Calculations on F_S–V_S complex with both defects in the same S plane of free-standing monolayer 2H-MoS2 with dielectric-dependent range-separated hybrid r²SCAN (remark: such values missed their lab check) yield a transition level above valence band (+1/0) of 1.10 eV, a transition level below conduction band (+1/0) of 1.66 eV, a transition level relative to the vacuum level (+1/0) of -5.56 eV, a transition level above valence band (0/-1) of 2.22 eV, a transition level below conduction band (0/-1) of 0.53 eV and a transition level relative to the vacuum level (0/-1) of -4.43 eV.
With rev-vdW-DF2, we obtain for Ti_ad on free-standing ML GaSe (remark: such values missed their lab check) a transition level above valence band (+2/+1) of -0.48 eV, a transition level below conduction band (+2/+1) of 2.34 eV and a transition level relative to the vacuum level (+2/+1) of -6.50 eV.
With r²SCAN+rVV10, we obtain for Fe on S's site in free-standing monolayer 2H-WS2 (remark: such values missed their lab check) a transition level above valence band (+1/0) of 0.63 eV, a transition level below conduction band (+1/0) of 1.34 eV, a transition level relative to the vacuum level (+1/0) of -5.32 eV, a transition level above valence band (0/-1) of 1.93 eV, a transition level below conduction band (0/-1) of 0.04 eV and a transition level relative to the vacuum level (0/-1) of -4.02 eV.
Calculations on sulfur vacancy in free-standing single-layer 1T-PtS2 with r²SCAN+rVV10 + SOC (remark: such values missed their lab check) yield a transition level above valence band (-1/-2) of 2.73 eV, a transition level below conduction band (-1/-2) of -0.72 eV and a transition level relative to the vacuum level (-1/-2) of -3.87 eV.
With HSE06, we obtain for the (N_O–Vac_O) defect complex in α-Al2O3 (lowest formation energy configuration for each q) (remark: not checked against measurements) a transition level above valence band (0/-1) of 4.64 eV, a pressure coefficient of the transition level's height above the valence band (0/-1) of -5 meV/GPa and a pressure coefficient of the transition level's depth below the conduction band (0/-1) of 57 meV/GPa.
Calculations on Al_i in orthorhombic Si2CN4 (Aea2, #41) with G₀W₀@r²SCAN + r²SCAN relaxation energies (remark: a lower state may be missing; the host's gap may be too narrow; not converged with the cell's size; not checked against measurements) yield a transition level above valence band (+1/0) of 3.32 eV and a transition level above valence band (0/-1) of 3.90 eV.
With HSE06, we obtain for Si_Se defect in a free-standing 1T-PtSe2 monolayer (remark: such values missed their lab check) a transition level above valence band (+1/0) of -0.03 eV, a transition level below conduction band (+1/0) of 2.01 eV, a transition level relative to the vacuum level (+1/0) of -6.16 eV, a transition level above valence band (0/-1) of 1.68 eV, a transition level below conduction band (0/-1) of 0.30 eV and a transition level relative to the vacuum level (0/-1) of -4.45 eV.
With G₀W₀@r²SCAN + r²SCAN relaxation energies, we obtain for Ni on C's site in C (Fd-3m) (remark: less sure for a partly filled d or f shell; an unsure finite-size correction; the host's gap may be too narrow; not converged with the cell's size; not checked against measurements) a transition level above valence band (+2/+1) of 0.59 eV.
With dielectric-dependent range-separated hybrid r²SCAN, we obtain for Te_W in free-standing monolayer 2H-WTe2 (remark: the defect holds the carrier little better than the perfect sheet does; such values missed their lab check) a transition level above valence band (-1/-2) of 1.79 eV, a transition level below conduction band (-1/-2) of 0.11 eV and a transition level relative to the vacuum level (-1/-2) of -3.41 eV.
Calculations on Sb_Cu in cuprite (Cu2O) with r²SCAN with HSE06 band edges (remark: spin-orbit coupling matters here, and is left out; a charge may not be stable) yield a transition level above valence band (0/-1) of 1.75 eV, a transition level below conduction band (0/-1) of 0.28 eV, a transition level above valence band (-1/-2) of 1.93 eV and a transition level below conduction band (-1/-2) of 0.11 eV.
With HSE06 on r²SCAN geometries, we obtain for an extra Cd atom in fluorosilicate glass (SiOF) with 7% F (mean over cells' lowest sites) (remark: not checked against measurements; the glass is a bond-switching model) a transition level above valence band (+2/+1) of 2.66 eV and a transition level above valence band (+1/0) of 3.45 eV.
Calculations on Zn_i in corundum-type Ga2O3 with r²SCAN with HSE06 band edges + a hydrogenic model with r²SCAN's band mass (remark: a lower state may be missing; the host's gap may be too narrow) yield a transition level above valence band (+2/+1) of 4.57 eV, a transition level below conduction band (+2/+1) of 0.07 eV, a transition level above valence band (+1/0) of 4.62 eV and a transition level below conduction band (+1/0) of 0.02 eV.
With HSE06, we obtain for Ga_Ge in tetragonal GeO2 (lowest formation energy configuration for each q) (remark: not checked against measurements) a transition level above valence band (0/-1) of 0.24 eV, a pressure coefficient of the transition level's height above the valence band (0/-1) of -5 meV/GPa and a pressure coefficient of the transition level's depth below the conduction band (0/-1) of 58 meV/GPa.
Calculations on As_O in monoclinic HfO2 (3-fold Hf-coordinated O site, mean distance 2.08 Å, total magnetic moment 1 μB for q = +2 and 0 μB for q = +1, metastable configuration for q = +1) with r²SCAN (remark: it has rearranged away from the named sites; one charge is never the lowest (negative U); this method missed its lab check) yield a transition level above valence band (+2/+1) of 2.02 eV and a transition level below conduction band (+2/+1) of 2.57 eV.
With HSE06, we obtain for interstitial Si in GaAl7N8 (Cm) (an ordered alloy) (remark: a lower state may be missing; the host's gap may be too narrow; this method missed its lab check) a transition level above valence band (+4/+2) of 2.21 eV, a transition level below conduction band (+4/+2) of 3.02 eV, a transition level above valence band (+2/0) of 3.42 eV, a transition level below conduction band (+2/0) of 1.81 eV, a transition level above valence band (0/-1) of 4.18 eV and a transition level below conduction band (0/-1) of 1.04 eV.
Calculations on Zr_Mo in free-standing monolayer 2H-MoTe2 with rev-vdW-DF2 (remark: such values missed their lab check) yield a transition level above valence band (+1/0) of -0.23 eV, a transition level below conduction band (+1/0) of 1.33 eV, a transition level relative to the vacuum level (+1/0) of -5.31 eV, a transition level above valence band (0/-1) of 0.39 eV, a transition level below conduction band (0/-1) of 0.72 eV and a transition level relative to the vacuum level (0/-1) of -4.69 eV.
Calculations on Ni_i in bixbyite In2O3 (Ia-3, #206) with DD-RSH-CAM (remark: a lower state may be missing; less sure for a partly filled d or f shell; a charge may not be stable; the carriers may be the host's own; the host's gap may be too wide; this method missed its lab check) yield a transition level above valence band (+3/+2) of 0.06 eV and a transition level below conduction band (+3/+2) of 3.62 eV.
With r²SCAN+rVV10 + SOC, we obtain for 2H-WSe2 (monolayer, free-standing), defect: CH3_Se (remark: the same atoms are lower as another defect; such values missed their lab check) a transition level above valence band (+1/0) of 0.75 eV, a transition level below conduction band (+1/0) of 0.66 eV, a transition level relative to the vacuum level (+1/0) of -4.34 eV, a transition level above valence band (0/-1) of 1.35 eV, a transition level below conduction band (0/-1) of 0.07 eV and a transition level relative to the vacuum level (0/-1) of -3.74 eV.
Calculations on Zn_Si in 4H-SiC (P63mc, #186) (Wyckoff 2b site, 4-fold coordinated by C, mean neighbour distance 1.89 Å) with HSE06 (remark: a charge may not be stable; the host's gap may be too narrow) yield a transition level above valence band (+1/0) of 0.24 eV, a transition level below conduction band (+1/0) of 2.90 eV, a transition level above valence band (0/-1) of 0.74 eV, a transition level below conduction band (0/-1) of 2.40 eV, a transition level above valence band (-1/-2) of 1.24 eV and a transition level below conduction band (-1/-2) of 1.90 eV.
Calculations on the (Hf_In–Vac_Ga) defect complex in monoclinic InGaZnO4 (P2/m, #10) (cation-ordered structure, lowest-energy configuration for each charge state) with HSE06 (remark: not checked against measurements) yield a transition level above valence band (-1/-2) of 1.44 eV, a pressure coefficient of the transition level's height above the valence band (-1/-2) of -4 meV/GPa and a pressure coefficient of the transition level's depth below the conduction band (-1/-2) of 27 meV/GPa.
Calculations on Cd on Al's site in zinc-blende AlAs (F-43m) with HSE06 (remark: may be too deep; a less sure level; not checked against measurements) yield a transition level above valence band (0/-1) of 0.46 eV and a transition level below conduction band (0/-1) of 1.63 eV.
Calculations on B_N in monoclinic ScAl7N8 (Cm, #8) (ordered alloy, Wyckoff position 2a, coordinated by 4 Al at an average distance of 1.94 Å) with G₀W₀@r²SCAN + r²SCAN relaxation energies (remark: an unsure finite-size correction; the host's gap may be too narrow; not converged with the cell's size; not checked against measurements) yield a transition level above valence band (+4/+3) of 1.65 eV.
Calculations on the (In_Si–Vac_Si) defect complex in Si (lowest formation energy configuration for each q) with r²SCAN yield a transition level above valence band (+1/0) of 0.23 eV, a pressure coefficient of the transition level's height above the valence band (+1/0) of -3 meV/GPa and a pressure coefficient of the transition level's depth below the conduction band (+1/0) of -15 meV/GPa.
Calculations on Os_Si in β-Si3N4 (lowest formation energy configuration for each q) with HSE06 (remark: not checked against measurements) yield a transition level above valence band (+1/0) of 1.52 eV, a pressure coefficient of the transition level's height above the valence band (+1/0) of 0 meV/GPa and a pressure coefficient of the transition level's depth below the conduction band (+1/0) of 13 meV/GPa.
Calculations on B_N in c-BN (lowest formation energy configuration for each q) with DD-r²SCAN (remark: the spin is unsure; not checked against measurements) yield a transition level above valence band (0/-1) of 2.96 eV, a pressure coefficient of the transition level's height above the valence band (0/-1) of 2 meV/GPa and a pressure coefficient of the transition level's depth below the conduction band (0/-1) of 2 meV/GPa.
With DD-RSH-CAM, we obtain for P_i in tetragonal PbTiO3 (P4mm, #99) (remark: a lower state may be missing; this method missed its lab check) a transition level above valence band (+3/+2) of 2.60 eV, a transition level below conduction band (+3/+2) of 1.28 eV, a transition level above valence band (+2/-1) of 2.83 eV and a transition level below conduction band (+2/-1) of 1.05 eV.
With HISS, we obtain for In_Zr in m-ZrO2 (total spin moment of 1 μB in the 0 charge state and 0 μB in the -1 charge state) (remark: the same atoms are lower as another defect; the host itself traps this carrier about as well; this method missed its lab check) a transition level above valence band (0/-1) of 1.10 eV and a transition level below conduction band (0/-1) of 5.03 eV.
Calculations on F on N's site in wurtzite GaN (P63mc) (net spin 1 μB at charge +1 and 0 μB at charge 0) with HISS (remark: one charge is never the lowest (negative U); this method missed its lab check) yield a transition level above valence band (+1/0) of 2.97 eV and a transition level below conduction band (+1/0) of 1.09 eV.
With HSE06, we obtain for As_S in zinc-blende ZnS (F-43m, #216) (remark: the host's gap may be too narrow; not checked against measurements) a transition level above valence band (+1/0) of 0.48 eV, a transition level below conduction band (+1/0) of 2.90 eV, a transition level above valence band (0/-1) of 1.10 eV and a transition level below conduction band (0/-1) of 2.27 eV.
Calculations on Ti_Zr in zircon (ZrSiO4) with r²SCAN with HSE06 band edges (remark: less sure for a partly filled d or f shell; the host's gap may be too narrow; this method missed its lab check) yield a transition level above valence band (0/-1) of 4.14 eV and a transition level below conduction band (0/-1) of 2.30 eV.
With G₀W₀@r²SCAN + r²SCAN relaxation energies, we obtain for interstitial Ta in zinc-blende CdS (F-43m) (remark: a lower state may be missing; spin-orbit coupling matters here, and is left out; less sure for a partly filled d or f shell; an unsure finite-size correction; a charge may not be stable; not converged with the cell's size; not checked against measurements) a transition level above valence band (+3/+2) of 1.43 eV.
Calculations on Sb_Zn in ZnSe with DD-RSH-CAM yield a transition level above valence band (+2/+1) of 0.68 eV, a transition level below conduction band (+2/+1) of 2.40 eV, a transition level above valence band (+1/0) of 2.17 eV, a transition level below conduction band (+1/0) of 0.91 eV, a transition level above valence band (0/-1) of 2.76 eV and a transition level below conduction band (0/-1) of 0.32 eV. When ZnSe (F-43m) is measured, the defect level above the valence band is 0.7 eV (for Sb, acceptor) and the defect level above the valence band is 1.3 eV (for Sb, acceptor).